formula  space group  system  functional  average nearest-neighbour interatomic distance [Å]  slab thickness between the outermost nuclei [Å]  minimum interatomic distance [Å]
Mg5LaY2  I4/mmm, #139  (100) face, 7.9 Å slab  r2SCAN meta-GGA  3.186  5.559  3.075